Compound; Space group; Functional; Remark; ΔE relative to P-4m2 [meV atom⁻¹]
hafnium titanate (HfTiO4); #65; RPBE; doubtful: it includes the strain energy of another functional's geometry; -92.96
M'-YTaO4; P2/c; DFT (PBE); doubtful: it includes the strain energy of another functional's geometry; -253.2
CdZnSe2; R3m; DFT (PBE); doubtful: it includes the strain energy of another functional's geometry; 10.77
CdZnO2; #156; DFT (PBE); -; 17.55
HfSnO4; #88; MACE-MPA-0+D3(BJ) (machine-learned potential); -; -26.36
ScTaO4; C2/c; LAK; doubtful: it includes the strain energy of another functional's geometry; -116.9
HfNbO4; #65; DFT (PBE); doubtful: it includes the strain energy of another functional's geometry; -72.38